Calculated properties

compound, space group, system, functional, electron affinity χ [eV]
InAlBP3(11-20) slab, "P3m1, trigonal", film thickness 7.4 Å, HSE06, 4.16
Al2S2Se, "C2/m, monoclinic", "freestanding sheet, 2L", r2SCAN+D3(BJ), 3.55
SrAuP(001) slab, "P2_13, cubic", film thickness 9.8 Å, PBEsol+D3, 3.14
Mg2Sc2MnS6, -, "(110)-oriented slab, slab thickness of about 10 Å, surface indexed in the ordered cell", HSE06, 3.49